First-principles data

GGA-PBE gives a Si_{Ga} center in GaAlAsSb (P3m1) (1-in-9 replacement) a lattice constant a of 4.244 Å, a lattice constant c of 6.923 Å, a mean distance from the doped site to its 4 nearest neighbours of 2.512 Å and a change in volume per atom of -0.082 %. SevenNet-l3i5 (machine-learned potential) gives TaTiB2 (R-3m) an energy of formation of -0.58 eV per atom. GGA-PBE gives a neutral V_{Nb} center in Li2TaNbO6 (R3) (40-atom host supercell) a net spin moment of the cell of 5 μB and a largest spin moment on one atom of 0.840 μB. LDA predicts that a two-dimensional structure of Mo4S3Te5 (Pm) (2L) (remark: doubtful) has a work function of 4.58 eV.